| crystal | space group | method | volumetric mass density [g/cm^3] | decomposition energy ΔE$_{d}$ (compound minus competing phases) [meV per atom] | cohesive energy per atom [eV atom⁻¹] |
|---|---|---|---|---|---|
| MgBeGe$_{2}$As$_{4}$ | I$\bar{4}$, #82 | r2SCAN | 4.48 | 45 | 3.35 |